First-principles data

With HSE06-D3//r²SCAN+rVV10, we obtain for SiMe3(OMe) adsorbed on α-cristobalite SiO2(101) with 2.4 OSiMe3 and 2.4 OH per nm² (molecular adsorption, coverage 0.61 nm⁻²) (remark: not checked against measurements; distant slab atoms move, so it may depend on the cell's size; one of several forms of this termination) an adsorption energy (negative if bound) of -0.67 eV.

Calculations on pyridine adsorbed on hydroxylated monoclinic HfO2(-111), with 2.3 terminal OH, 2.3 bridging OH and 2.3 H2O per nm² (molecular adsorption, coverage 0.76 nm⁻²) with RPA+rSE@PBEsol//r²SCAN+rVV10 (remark: not checked against measurements) yield an adsorption energy (negative if bound) of -1.26 eV.

Calculations on AlMe2Cl adsorbed on fluorinated α-Al2O3(0001), with 5.1 terminal F and 5.1 bridging F per nm² (molecular adsorption, coverage 0.73 nm⁻²) with r²SCAN+rVV10 (remark: not checked against measurements; counts from the monomer, though the vapour can be largely dimers) yield an adsorption energy (negative if bound) of -1.77 eV.

Calculations on AlMe2Cl adsorbed on Si(100)-(2×1), with one OH and one H on each dimer, and every OH on the same side of the row (molecular adsorption, coverage 0.85 nm⁻²) with CCSD(T)-corrected RPA+rSE//r²SCAN+rVV10 (remark: not checked against measurements; counts from the monomer, though the vapour can be largely dimers) yield an adsorption energy (negative if bound) of -1.58 eV.

With HSE06-D3//r²SCAN+rVV10, we obtain for H2S adsorbed on Ge(110), with one H on each top Ge atom (coverage 0.74 per nm², intact) (remark: not checked against measurements) an adsorption energy (negative if bound) of -0.20 eV.

Calculations on SiCl4 adsorbed on the β-Si3N4(0001) surface bearing 6.0 F and 6.0 NH groups per nm² (molecular adsorption, coverage 0.67 nm⁻²) with RPBE-D3//r²SCAN+rVV10 (remark: not checked against measurements) yield an adsorption energy (negative if bound) of -0.35 eV.

Calculations on Mo(C6H6)2 on O-precovered Mo(110) (9.1 O/nm²) (supercell area of 1.75 nm²) with RPBE//rev-vdW-DF2 (remark: the same calculation in rev-vdW-DF2 missed its lab check on clean surfaces) yield an adsorption energy (negative if bound) of 0.23 eV and a change in adsorption energy from the clean surface (positive if weaker) of 0.40 eV.

With rev-vdW-DF2, we obtain for Ru(acac)2(CO)2 adsorbed on Ru(0001) precovered with 5.7 NH per nm² (1.59 nm² cell, acac: acetylacetonate) (remark: this method missed its lab check on clean surfaces) an adsorption energy (negative if bound) of -2.19 eV and a change in adsorption energy from the clean surface (positive if weaker) of 0.69 eV.